Task: estimate the harmonic phonons in HSE06 (with PBEsol+U's Born charges) result for Sm2MnRhO6 [P-1] (element: O).
Answer: per-axis RMS thermal displacement of O atoms at 0 K from HSE06 0.0541 angstrom and per-axis RMS thermal displacement of O atoms at 298 K from HSE06 0.076 angstrom